[r2SCAN+rVV10] C6H5N2O6Rb (P21/c, no. 14): n(N 2p) per atom summed over filled states = 1.9, mean energy of the filled nitrogen 2p states measured from the valence band edge = -7.92 eV, n(H 1s) per atom summed over filled states = 0.6, mean energy of the filled hydrogen 1s states measured from the valence band edge = -6.19 eV
[DFT (r2SCAN)] ZrMnPt6 (P4/mmm): n(Zr 4d) per atom summed over filled states = 2.9, centre of gravity of the occupied Zr 4d states with respect to the Fermi energy = -3.67 eV, n(Mn 3d) per atom summed over filled states = 5.4, centre of gravity of the occupied Mn 3d states with respect to the Fermi energy = -2.90 eV, n(Pt 5d) per atom summed over filled states = 9.0, centre of gravity of the occupied Pt 5d states with respect to the Fermi energy = -3.47 eV
[DFT (r2SCAN)] Sr2Ni3IrAs4 (P-4m2, no. 115): n(As 4p) per atom summed over filled states = 3.9, centre of gravity of the occupied As 4p states with respect to the Fermi energy = -4.08 eV
[r2SCAN+rVV10] C4H2Cl2N2 (P21/c, no. 14): n(C 2p) per atom summed over filled states = 2.5, mean energy of the filled carbon 2p states measured from the valence band edge = -4.90 eV, n(H 1s) per atom summed over filled states = 0.7, mean energy of the filled hydrogen 1s states measured from the valence band edge = -5.47 eV, n(N 2p) per atom summed over filled states = 3.7, mean energy of the filled nitrogen 2p states measured from the valence band edge = -3.50 eV
[DFT (r2SCAN)] LaFeSn (P4/nmm, no. 129): n(La 5d) per atom summed over filled states = 2.3, centre of gravity of the occupied La 5d states with respect to the Fermi energy = -1.93 eV, n(La 4f) per atom summed over filled states = 0.1, centre of gravity of the occupied La 4f states with respect to the Fermi energy = -1.59 eV, n(Fe 3d) per atom summed over filled states = 6.7, centre of gravity of the occupied Fe 3d states with respect to the Fermi energy = -2.59 eV
[DFT (r2SCAN)] ZrTiAu6 (C2/m, no. 12): n(Zr 4d) per atom summed over filled states = 3.1, centre of gravity of the occupied Zr 4d states with respect to the Fermi energy = -2.99 eV, n(Ti 3d) per atom summed over filled states = 2.9, centre of gravity of the occupied Ti 3d states with respect to the Fermi energy = -1.92 eV, n(Au 5d) per atom summed over filled states = 9.6, centre of gravity of the occupied Au 5d states with respect to the Fermi energy = -4.92 eV
[DFT (r2SCAN)] TbAuSn (P63mc): n(Tb 5d) per atom summed over filled states = 2.2, centre of gravity of the occupied Tb 5d states with respect to the Fermi energy = -3.15 eV, n(Au 5d) per atom summed over filled states = 9.6, centre of gravity of the occupied Au 5d states with respect to the Fermi energy = -5.67 eV, n(Sn 5s) per atom summed over filled states = 1.4, centre of gravity of the occupied Sn 5s states with respect to the Fermi energy = -8.33 eV
[DFT (r2SCAN)] Fe2Pd5Cu (I4/mmm, no. 139): n(Fe 3d) per atom summed over filled states = 6.3, centre of gravity of the occupied Fe 3d states with respect to the Fermi energy = -3.99 eV, n(Pd 4d) per atom summed over filled states = 9.4, centre of gravity of the occupied Pd 4d states with respect to the Fermi energy = -2.92 eV, n(Cu 3d) per atom summed over filled states = 9.8, centre of gravity of the occupied Cu 3d states with respect to the Fermi energy = -2.28 eV
[DFT (r2SCAN)] Zr4Au2In5 (P2/m): n(Zr 4d) per atom summed over filled states = 3.1, centre of gravity of the occupied Zr 4d states with respect to the Fermi energy = -1.80 eV, n(Au 5d) per atom summed over filled states = 9.5, centre of gravity of the occupied Au 5d states with respect to the Fermi energy = -5.23 eV, n(In 5s) per atom summed over filled states = 1.1, centre of gravity of the occupied In 5s states with respect to the Fermi energy = -5.93 eV
[r2SCAN+rVV10] CaAl2Si2-type BaCd2As2: n(Ba 5p) per atom summed over filled states = 6.0, mean energy of the filled barium 5p states measured from the valence band edge = -13.38 eV, n(Cd 4d) per atom summed over filled states = 10, mean energy of the filled cadmium 4d states measured from the valence band edge = -8.73 eV, n(As 4s) per atom summed over filled states = 1.8, mean energy of the filled arsenic 4s states measured from the valence band edge = -10.35 eV
[DFT (r2SCAN)] Ni7Rh2Cu2 (P-1): n(Ni 3d) per atom summed over filled states = 8.8, centre of gravity of the occupied Ni 3d states with respect to the Fermi energy = -2.20 eV, n(Rh 4d) per atom summed over filled states = 8.4, centre of gravity of the occupied Rh 4d states with respect to the Fermi energy = -3.07 eV, n(Cu 3d) per atom summed over filled states = 9.7, centre of gravity of the occupied Cu 3d states with respect to the Fermi energy = -3.01 eV
[DFT (r2SCAN)] Hf4Ru3Pd (Pmmm, no. 47): n(Hf 5d) per atom summed over filled states = 2.9, centre of gravity of the occupied Hf 5d states with respect to the Fermi energy = -3.08 eV, n(Ru 4d) per atom summed over filled states = 7.4, centre of gravity of the occupied Ru 4d states with respect to the Fermi energy = -2.90 eV, n(Pd 4d) per atom summed over filled states = 9.2, centre of gravity of the occupied Pd 4d states with respect to the Fermi energy = -4.28 eV
[DFT (r2SCAN)] DyVO4 (I41/a): n(Dy 5d) per atom summed over filled states = 1.1, mean energy of the filled dysprosium 5d states measured from the valence band edge = -3.07 eV, n(V 3d) per atom summed over filled states = 2.9, mean energy of the filled vanadium 3d states measured from the valence band edge = -3.34 eV, n(O 2p) per atom summed over filled states = 4.8, mean energy of the filled oxygen 2p states measured from the valence band edge = -2.25 eV
[DFT (r2SCAN)] Ag3Au2Ga (Pmm2, no. 25): n(Ag 4d) per atom summed over filled states = 9.8, centre of gravity of the occupied Ag 4d states with respect to the Fermi energy = -4.91 eV, n(Au 5d) per atom summed over filled states = 9.7, centre of gravity of the occupied Au 5d states with respect to the Fermi energy = -4.50 eV, n(Ga 4s) per atom summed over filled states = 1.4, centre of gravity of the occupied Ga 4s states with respect to the Fermi energy = -6.45 eV
[r2SCAN+rVV10] NiMnFeS3 (P21/m, no. 11): n(Ni 3d) per atom summed over filled states = 8.7, centre of gravity of the occupied Ni 3d states with respect to the Fermi energy = -2.35 eV, n(Mn 3d) per atom summed over filled states = 5.4, centre of gravity of the occupied Mn 3d states with respect to the Fermi energy = -3.47 eV, n(Fe 3d) per atom summed over filled states = 6.5, centre of gravity of the occupied Fe 3d states with respect to the Fermi energy = -3.77 eV
[DFT (r2SCAN)] Mg2NiRh (P4/mmm, no. 123): n(Ni 3d) per atom summed over filled states = 9.1, centre of gravity of the occupied Ni 3d states with respect to the Fermi energy = -1.33 eV, n(Rh 4d) per atom summed over filled states = 8.9, centre of gravity of the occupied Rh 4d states with respect to the Fermi energy = -1.89 eV
[r2SCAN+rVV10] CsNa2LiCl4 (Cmcm, no. 63): n(Cs 5p) per atom summed over filled states = 6.0, mean energy of the filled cesium 5p states measured from the valence band edge = -5.92 eV, n(Cl 3p) per atom summed over filled states = 5.8, mean energy of the filled chlorine 3p states measured from the valence band edge = -0.85 eV
[r2SCAN+rVV10] PbAcInCl6 (P42nm, no. 102): n(Pb 6s) per atom summed over filled states = 2.0, mean energy of the filled lead 6s states measured from the valence band edge = -6.76 eV, n(Pb 6p) per atom summed over filled states = 1.2, n(In 5s) per atom summed over filled states = 1.9, mean energy of the filled indium 5s states measured from the valence band edge = -1.71 eV, n(In 5p) per atom summed over filled states = 0.7
[DFT (r2SCAN)] ScNi2Sb2 (P4/nmm, no. 129): n(Sc 3d) per atom summed over filled states = 1.9, centre of gravity of the occupied Sc 3d states with respect to the Fermi energy = -2.10 eV, n(Ni 3d) per atom summed over filled states = 9.0, centre of gravity of the occupied Ni 3d states with respect to the Fermi energy = -2.12 eV, n(Sb 5s) per atom summed over filled states = 1.6, centre of gravity of the occupied Sb 5s states with respect to the Fermi energy = -10.33 eV
[DFT (r2SCAN)] CaScPd2As2 (P63/mmc, no. 194): n(Sc 3d) per atom summed over filled states = 1.8, centre of gravity of the occupied Sc 3d states with respect to the Fermi energy = -2.77 eV, n(Pd 4d) per atom summed over filled states = 9.3, centre of gravity of the occupied Pd 4d states with respect to the Fermi energy = -3.51 eV, n(As 4s) per atom summed over filled states = 1.6, centre of gravity of the occupied As 4s states with respect to the Fermi energy = -11.61 eV
[DFT (r2SCAN)] Ce3PrPm2N6 (C2/m, no. 12): n(Ce 5d) per atom summed over filled states = 1.6, centre of gravity of the occupied Ce 5d states with respect to the Fermi energy = -2.91 eV, n(Ce 4f) per atom summed over filled states = 1.0, centre of gravity of the occupied Ce 4f states with respect to the Fermi energy = -1.13 eV, n(Pr 5d) per atom summed over filled states = 1.6, centre of gravity of the occupied Pr 5d states with respect to the Fermi energy = -2.62 eV
[DFT (r2SCAN)] Pd7AgGa2 (I4/mmm, no. 139): n(Ga 4p) per atom summed over filled states = 2.0, centre of gravity of the occupied Ga 4p states with respect to the Fermi energy = -3.48 eV
[DFT (r2SCAN)] BaAu2GaGe (I-4m2): n(Ga 4p) per atom summed over filled states = 2.3, centre of gravity of the occupied Ga 4p states with respect to the Fermi energy = -3.18 eV, n(Ge 4s) per atom summed over filled states = 1.7, centre of gravity of the occupied Ge 4s states with respect to the Fermi energy = -8.25 eV, n(Ge 4p) per atom summed over filled states = 3.1, centre of gravity of the occupied Ge 4p states with respect to the Fermi energy = -3.09 eV
[DFT (r2SCAN)] La2Ni3AuGa4 (P-4m2, no. 115): n(Au 5d) per atom summed over filled states = 9.5, centre of gravity of the occupied Au 5d states with respect to the Fermi energy = -5.26 eV, n(Ga 4s) per atom summed over filled states = 1.2, centre of gravity of the occupied Ga 4s states with respect to the Fermi energy = -6.48 eV, n(Ga 4p) per atom summed over filled states = 2.3, centre of gravity of the occupied Ga 4p states with respect to the Fermi energy = -2.75 eV